First-principles data

crystal; system; functional; remark; d_min(Hf_molecule–O_inhibitor) [angstrom]; height of the precursor Hf atom above the topmost heavy atom of the undisturbed layer [angstrom]; Bader charge of the adsorbate [e]
OH-terminated amorphous HfO2 (6.7 OH nm⁻²); "HfI4 adsorbed on a full inhibitor layer of butylphosphonic acid (bound by BuPO3H2 + OH* → PC4H10O3* + H2O; 3.3 per nm²), less one molecule per cell,, 1.19 nm² of surface per supercell"; r2SCAN+rVV10; one patch of a glass that a learned potential made; 1.96; -1.5; 0.01